First-principles data

With LDA, we obtain for VNbS4 [Cmmm] (at 2 GPa) a volume of 17.7 Å³ per atom.